First-principles data

PBEsol ΔSCF on r2SCAN+rVV10 geometries gives a surface Al atom (bonded to 3 O, and to N of the adsorbate; 0.3 Å above the adsorbate-free surface's top heavy atom) beside intact adsorbed aniline on bare α-Al2O3(0001) (coverage 0.73 per nm²) an Al 2p3/2 binding energy shift relative to the substrate peak of -0.15 eV.